formula, system, functional, remark, "interfacial Ti–C contact density (Ti in the film, C in the electrode) [per nm²]", closest Ti(film)···C(electrode) contact [Å], average Ti(film)–C(electrode) contact distance [Å], "number of film-to-electrode Ti–Ti contacts, normalised by interface area [per nm²]", nearest film titanium to electrode titanium distance [Å], average Ti(film)–Ti(electrode) contact distance [Å]
a shorted capacitor of tetragonal (P4mm) PbZr0.5Ti0.5O3 (001) between TiC(001) electrodes, "17 cation planes thick, ending in (Zr,Ti)O2, ordered alloy, rock-salt TiC strained to fit the film, abrupt single-domain model, at the interface that the polarization points away from", r2SCAN+rVV10, not checked against measurements; the electrode is strained by up to 7.7%, 3.1, 2.52, 2.52, 12.6, 3.10, 3.10